Computed values

Crystal & Symmetry & Case & Method & Remark & Result \\
\hline
CuP4S3Br & P-1 & - & hybrid DFT (HSE06) & - & calculated band-gap energy 2.93 eV \\
monoclinic IrNbO2Cl4 & C2/m & - & DFT (r2SCAN) & - & ε$_∞$ 5.29 \\
XeCl$_2$ & Ibam, No. 72 & - & DFT (r2SCAN) & - & position of the strongest Raman peak above 50 cm⁻¹ 501 cm-1; absolute Raman efficiency of the dominant line at wavenumbers greater than 50 cm⁻¹ 2349.0 10⁻⁹ per cm and steradian; total Raman efficiency S$_{tot}$ for shifts above 50 cm⁻¹ without LO lines 4431.5 10⁻⁹ per cm and steradian; area of the strongest Raman peak normalized to the total area above 50 cm⁻¹ (LO phonons omitted) 53 %; highest zone-centre vibrational wavenumber excluding the longitudinal-optical (LO) shift 501 cm-1 \\
B2 ScMg & Pm-3m & - & PBEsol, harmonic & - & lowest zone-centre optic phonon wavenumber calculated with PBEsol (negative when imaginary) 265 cm-1; PBEsol wavenumber of the highest mode at q = 0 with no LO-TO correction 265 cm-1; lowest phonon frequency at cell-doubling q-points (PBEsol, negative if imaginary) 68 cm-1; ω of the most unstable phonon (PBEsol, imaginary given as negative, 0 if none) 0 cm-1; ω$_{max}$ (PBEsol phonons) 265 cm-1; average phonon wavenumber in GGA-PBEsol 179 cm-1 \\
ThLi$_2$P$_2$ & P$\bar{3}$m1, No. 164 & - & r²SCAN+rVV10 & - & V/N 20.6 A^3/atom \\
CdI2-type TiTe$_2$ & - & - & r²SCAN+rVV10, for the best-conducting or the mean polarisation & - & lowest plasmon resonance energy (max-conductivity or avg. polarization) 17.73 eV \\
Ti6C3O4 & R-3m & - & r²SCAN+rVV10 & - & net magnetic moment μ 0.00 μB per atom \\
MoGaO$_4$ & C2/m, No. 12 & - & r²SCAN+D4 & - & ε$_s$ 41.9 \\
MnLiSb & F$\bar{4}$3m, No. 216 & - & DFT (r2SCAN) & - & net magnetic moment μ 0.00 μB per atom \\
InHo$_3$ & Pm$\bar{3}$m, No. 221 & - & DFT (r2SCAN) & 4f moments left out & net magnetic moment μ 0.36 μB per atom \\
CdLaNaAs$_2$ & Cmc2$_1$, No. 36 & - & r²SCAN+rVV10 & - & V/N 24.4 A^3/atom \\
RbGeBrCl$_2$ & P2$_1$/m, No. 11 & - & r²SCAN+rVV10 & - & mass density 3.34 g/cc; atomisation energy per atom 3.25 eV atom⁻¹ \\
La2IO6Cl & P21/c & element: I & r²SCAN, harmonic & - & softest optical mode frequency at the Γ point (r2SCAN, negative for an unstable mode) 26 cm-1; ω$_{max}$(Γ) (r2SCAN, no LO-TO splitting) 731 cm-1; lowest cell-doubling phonon frequency (r2SCAN, negative if imaginary) -15 cm-1; max. imag. phonon freq. (r2SCAN, listed as negative, 0 if none) -15 cm-1; maximum phonon frequency (r2SCAN) 752 cm-1 \\
tetragonal BaO$_2$ & I4/mmm, No. 139 & - & r²SCAN+rVV10 with independent particles and HSE06's gap, at 589 nm & - & birefringence at 589 nm (if below the direct band gap) 0.144; index of refraction at λ = 589 nm (if hν is below the direct bandgap) 1.85 \\
KCu3S2 & P-6m2 & - & hybrid DFT (HSE06) & - & net magnetic moment μ 0.00 μB per atom \\
Sc4Zr4Pt7Cu & P4/mmm & wavelength: 633, thickness: 10 & DFT-PBEsol & - & CIE 1976 colour parameter b* 29; C* (CIE L*C*h) 29; total solar absorptance of a smooth, flat surface 37 %; visible light transmittance of a film 10 nm thick 46 %; width of the photon-energy range with indefinite permittivity 0.00 eV; 633 nm reflectivity contrast between light polarizations 2 points \\